First-principles data

Crystal & Space group & Theory & Result \\
\hline
rubidium telluride (Rb₂Te₂) & P-62m & r2SCAN + SOC & valence spin splitting 0.00 meV; conduction spin splitting 0.00 meV \\
TiNi9As2 & P4/mmm & DFT (r2SCAN) & mean Bader charge (Ti) 1.46 e; mean Bader charge (Ni) -0.12 e; mean Bader charge (As) -0.20 e \\
C₁₈H₁₃N₃O₃ & P-1 & r2SCAN+rVV10 & electron mass (at 6° from the normal to the bc plane) 10 m_e; electron mass (at 9° from b) 24 m_e \\
aluminum tungsten oxide (Al₂WO₆) & P-31m & DFT (r2SCAN) & field gradient Vzz (Al) 0.31 ×10²¹ V/m²; field gradient's asymmetry (Al) 0.00; quadrupole coupling size (Al) 1.11 MHz; highest NQR line (Al) 0.333 MHz; field gradient Vzz (W) -8.05 ×10²¹ V/m²; field gradient's asymmetry (W) 0.00 \\
Ca2IrPdAl4 & Amm2 & DFT (r2SCAN) & permittivity at 633 nm (ε1) -6.2; permittivity at 633 nm (ε2) 8.9 \\
copper palladium fluoride (CuPdF₅) & Immm & DFT (r2SCAN) & volume 13.1 Å³ per atom \\
intermetallic Pd₂Ag₃Au & P-3m1 & DFT (r2SCAN) & unscreened plasma energy of free electrons 5.92 eV; least unscreened plasma energy over polarisations 5.83 eV; plasmonic quality −ε1/ε2 at 633 nm 0.72; sunlight absorbed by an opaque piece 30 %; daylight through a 10 nm film 31 %; width of hyperbolic range 0.00 eV \\
Ra₂LuSbO₆ & Fm-3m & DFT (r2SCAN) & distance to the next valence band 0.00 eV \\
CuAsTe & C2/m & DFT (r2SCAN) & permittivity at 633 nm (ε1) 3.2; permittivity at 633 nm (ε2) 14 \\
Eu2BN2Cl & R-3m & DFT (r2SCAN) & states at the Fermi level per eV per atom of its element (Eu 5d) 0.002; states at the Fermi level per eV per atom of its element (Eu 4f) 0.12; states at the Fermi level per eV per atom of its element (B 2p) 0.001; states at the Fermi level per eV per atom of its element (N 2p) 0.002; states at the Fermi level per eV per atom of its element (Cl 3p) 0.001 \\
calcium aluminum niobium oxide (CaAlNbO₅) & C2/c & r2SCAN shifted to the HSE06 gap & refractive index at long wavelengths 1.95; electronic permittivity 3.80; refractive index at 589 nm 1.99; birefringence at long wavelengths 0.037; birefringence at 589 nm 0.049; Abbe number 29 \\
mercury cadmium zinc sulfide (Hg₂CdZnS₄) & I-42m & DFT (r2SCAN) & electron mass (in the ab plane) 0.10 m_e; electron mass (along c) 0.12 m_e \\